[r2SCAN+SOC] AuInSn (No. 129): volume = 23.0 Å³/atom